DFT results

ordered Ga$_{0.5}$In$_{0.5}$As [Pmc2$_{1}$], (110) facet, d$_{slab}$ = 10.7 Å
functional: PBEsol
electron affinity: 4.16 eV

Bi$_{3}$GaO$_{6}$ [P2$_{1}$/c]
functional: HISS+SOC
remark: doubtful
hole mass (harmonic mean over directions): 2.209 m_e

NbMoCr$_{2}$C$_{2}$ [P4mm]
functional: HSE06
volume: 11.0 Å³/atom

Mg$_{2}$Ti$_{3}$In [Amm2]
functional: vdW-DF
remark: doubtful: it includes the strain energy of another functional's geometry
energy of formation: 0.12 eV/atom

CsRb$_{2}$MgBr$_{5}$ [Immm], Ca incorporated on the Rb sublattice, substitution level 1/8
functional: r2SCAN
remark: doubtful
net spin moment of the cell: 0.250 μB
largest spin moment on one atom: 0.048 μB

MgZnSn$_{2}$As$_{4}$ [I-4], Si incorporated on the As sublattice, substitution level 1/16
functional: WC
calculated gap between filled and empty levels: 0.000 eV

Hf2Nb2S7Te [Cm], As substituting for S (site 2 of 7), 1 in 14
functional: LDA
remark: doubtful: it includes the strain energy of another functional's geometry
substitution energy: 1.78 eV

Cr$_{4}$Al [I4/m], (110) facet, d$_{slab}$ = 18.1 Å
functional: PET-OMat-S (machine-learned potential)
surface energy: 3.28 J/m2

ordered Sn$_{0.125}$Ge$_{0.875}$ [R3], In incorporated on the Ge sublattice (site 1 of 3), substitution level 1/28
functional: r2SCAN+SOC
remark: doubtful: it includes the strain energy of another functional's geometry
substitution energy: 0.25 eV

Na$_{4}$MoN$_{2}$SO [P1]
functional: GAM
remark: doubtful: it includes the strain energy of another functional's geometry
energy of formation: -0.68 eV/atom

Pd$_{6}$BBi$_{2}$ [Fm-3m]
functional: PET-OMAD-S (machine-learned potential)
remark: without LO-TO splitting
top optical phonon: 525 cm-1

Ti$_{5}$MnRh$_{4}$ [P4/mmm], (110) facet, d$_{slab}$ = 6.3 Å
functional: PBEsol
net moment: 0.04 μB/atom